First-principles data

MACE-MPA-0 (machine-learned potential) gives TiAuGa2 (space group P4/mmm) (on the lattice of TiAuAl2) (remark: without LO-TO splitting) a top zone-centre optical mode of 220 cm-1.